At the HSE06 level, WRaOS3 (P1, #1) shows a calculated E_gap of 2.79 eV.
According to r²SCAN, LaYCu4 (P6/mmm) has a V/N of 19.4 Å3/atom.
At the r²SCAN level, Cs3Mg(PH2)2(PO4) (P-1) shows an E_form of -1.46 eV per atom.
According to PBE, the (112) surface of WIr (P4/mmm) has a specific surface energy of 3.24 J/m².
According to RPBE, the (100) surface plane of ZnNi2La2 (C2/c, #15) has a nitrogen adsorption energy calculated with the RPBE functional of -1.66 eV.
At the HSE06 level, Ca(NH2)2 (C2/m) shows a calculated smallest direct gap of 4.11 eV.
According to r2SCAN+rVV10, PoO2 (Fm-3m, #225) has a theoretical density of 9.95 g/cm^3, a formation energy with respect to competing phases of 55 meV/atom and an atomization energy per atom of 3.82 eV per atom. When it is measured, the density is 8.96 g/cm³.
According to r²SCAN, NpRh2Si2 (I4/mmm) has a largest local moment of 3.63 μ_B, a magnetization of 0.00 T, an abs((N_↑ − N_↓)/(N_↑ + N_↓)) at E_F of 0.0 % and an E(lowest non-FM order) − E(FM) of -8 meV per magnetic atom.
At the r2SCAN+rVV10 level, the (001) surface plane of GaZnTlS4 (I-4, #82) shows a semilocal IP of 5.27 eV and an EA (semi-local DFT) of 3.78 eV.
At the r²SCAN level, KPbBiF6 (Imm2) shows a magnetic moment per atom of 0.00 μ_B/atom.
At the r²SCAN level, half-Heusler CoVSb shows a magnetic moment per atom of 0.33 μ_B/atom. In experiments on it, the saturation moment per atom is 0.06 μB (C1_b half-Heusler).
At the r2SCAN+rVV10, averaged at 300 K level, TaCdAsO6 (P312, #149) shows a ⟨m_h*⟩ of 2.39 mₑ.